- a single Nb adatom on Mo(211): transition-state theory on RPBE with r2SCAN+rVV10's prefactor (remark: the same calculation in r2SCAN+rVV10 missed its lab check on barriers) hopping rate per path in the second easiest direction at 25 °C 6.8e-27 s⁻¹, hopping rate per path in the second easiest direction at 100 °C 4e-19 s⁻¹, hopping rate per path in the second easiest direction at 250 °C 2.8e-10 s⁻¹, hopping rate per path in the second easiest direction at 400 °C 2.3e-05 s⁻¹
- NH3-assisted In-O hydrolysis step in aqueous etching of In2O3 (modeled by the In(OH)2(H2O)-OIn(OH)2(H2O) cluster), with 3 extra water molecules treated explicitly, 1 mol L⁻¹ etchant, via hydrolysis: r2SCAN-D4/SMD//B3LYP-D4 (remark: this method missed its lab check; the change with temperature is unreliable; rough, as its top isn't a saddle; the metal has fewer neighbors than in many solids, so may react far more easily than its film; the metal may hold too few waters; ωB97M-V's barriers on metals are below measured ones; forms with a further bridge, which can be much lower, were left out) log10 of the pseudo-first-order Eyring rate constant per bond in s⁻¹ at 80 °C and 1 mol/L etchant 7.7
- hydroxylated hexagonal La2O3(0001), with 10.0 OH per nm², surface O atom (bonded to H and 3 La; donating an H bond to S; 0.7 Å below the adsorbate-free surface's top heavy atom) beside reacted H2S (split into SH (on La) and H (on O)), coverage 0.83 per nm²: PBEsol ΔSCF on r2SCAN+rVV10 geometries (remark: its lab check passed, but had no case like this; one of several forms of this termination; the surface is metastable, as it has a lower form; other products may be lower; a little less sure, as it converged slowly) O 1s binding energy (referenced to the vacuum level of the adsorbate-free surface, calibrated to one measured line) 534.18 eV
- clean InAs(110), reaction Be (adatom) + In (top layer) → Be (top layer) + In (adatom) (incorporation of an adatom), 1.57 nm² cell: r2SCAN+rVV10 mean bond length ⟨d(Be–host)⟩ in the adatom configuration 2.46 Å, mean bond length ⟨d(Be–host)⟩ for Be in the first surface layer 2.22 Å
- an O vacancy with added NH near the interface of amorphous HfO2 on amorphous In2O3, 5.4 Å into the amorphous HfO2 from interface 1: HISS (remark: one site in one model; a metastable level in HSE06; the passivant doesn't stay bonded at the defect; the defect moves or rebonds away from this site; a nearby site is lower; a lower state of another sort isn't counted; includes a wider rearrangement of the stack; the same calculation in HSE06 missed its lab check) defect level (+2/+1) above EV of a-In2O3 2.44 eV
- Ti(CH3)Cl3 adsorbed on the Si-terminated C54-TiSi2(111) surface precovered with 8.8 Si atoms/nm², 1.36 nm² surface supercell: optB88-vdW//rev-vdW-DF2 (remark: the same calculation in rev-vdW-DF2 missed its lab check on clean surfaces; an adsorbed state may be short-lived) adsorption energy relative to that on the clean surface (positive = destabilized) 0.53 eV
- W [Im-3m], randomly placed Rh atoms on W sites, 3.0 per 100 lattice sites: DFT-PBEsol root mean square deviation (RMSD) of atomic positions from the lattice sites 0.02 Å, max. principal strain vs. ideal crystal of equal volume, any cell, ±2 % points 0.1 %
- Si0.5Ge0.5(100)-2×1 capped with one Cl per dimer atom, etch step (*Ge)(*Si)(*SiCl)GeCl + Cl(g) → (*Ge)(*SiCl)GeCl2 + *Si• (Cl• breaking the Ge-Si back bond, from the Ge side), at a site where one Ge atom starts bonded to Cl at 2.16, Si at 2.41, Si at 2.47, Ge at 2.44 Å, 1.22 nm² cell: HSE06-D3(BJ)//r2SCAN+rVV10 (remark: not checked against measurements; one random arrangement of the alloy; without the halogen atom's spin-orbit coupling) adsorption energy of the unreacted molecule (negative = exothermic) -0.22 eV